Simulation summary

Tl (0001)–1L-α-In2Se3 (tetrahedral In down) interface
functional: r2SCAN+rVV10 with HSE06 band edges
remark: this method failed a lab check: a barrier's change between two contacts, against spectra
n-SBH: 0.043 eV
p-SBH: 1.495 eV

Ta (110) on top of HfO2 (001) (tetragonal zirconia structure)
functional: r2SCAN+rVV10 with HSE06 band edges
n-SBH: 1.63 eV

Fm-3m Al(111) on P-3m1 Ba5Ta4O15(0001)
functional: r2SCAN+rVV10 with HSE06 band edges
remark: this method failed a lab check: a barrier's change between two metals on one substrate
n-SBH: 0.45 eV
p-SBH: 3.90 eV

MAX-phase V2GaC (10-10)/cubic InAs (110) stack
functional: r2SCAN+rVV10 with HSE06 band edges
remark: this method failed a lab check: a barrier's change between two metals on one substrate
n-SBH: -0.43 eV
p-SBH: 0.73 eV